Simulation summary

BEEF-vdW predicts that CrSi in P213 (+3% biaxial strain in the (111) plane) has an energy relative to the unstrained cell of 25.47 meV/atom and a mean in-plane stress, positive in tension of 10.65 GPa.

SevenNet-0 (machine-learned potential) gives Pd5Au2Cu in I4/mmm, tetragonal (+2.25% uniaxial strain along [100], other dimensions held) an energy relative to the unstrained cell of 4.782 meV/atom and a uniaxial stress, positive in tension of 4.083 GPa.

r²SCAN+D3(BJ) predicts that Hf4SnS3Se7 in P3m1, trigonal (-0.8% uniaxial strain along [1-100]) has an energy relative to the unstrained cell of 0.657 meV/atom and a uniaxial stress, positive in tension of -1.009 GPa.

MACE-MPA-0 (machine-learned potential) predicts that orthorhombic antiperovskite Ca3SiO in Pnma, orthorhombic (-0.75% uniaxial strain along [100]) has an energy relative to the unstrained cell of 0.403 meV/atom and a uniaxial stress, positive in tension of -0.803 GPa.

PBEsol gives In3NP2 in P3m1, trigonal (-0.8% biaxial strain in the (0001) plane) an energy relative to the unstrained cell of 1.386 meV/atom and a mean in-plane stress, positive in tension of -1.178 GPa.

PBEsol gives D019 Ti3Al (+1.2% biaxial strain in the (10-10) plane) an energy relative to the unstrained cell of 3.144 meV/atom and a mean in-plane stress, positive in tension of 2.625 GPa.

PET-OMat-S (machine-learned potential) gives Ru2B3 in P63/mmc, hexagonal (+1.12% shear strain between [11-20] and [0001]) an energy relative to the unstrained cell of 0.746 meV/atom and a shear stress of 2.199 GPa.

MACE-MPA-0 (machine-learned potential) predicts that Mn5Co in P-62m, hexagonal (+4.5% shear strain between [0001] and [11-20]) has an energy relative to the unstrained cell of 3.711 meV/atom and a shear stress of 2.438 GPa.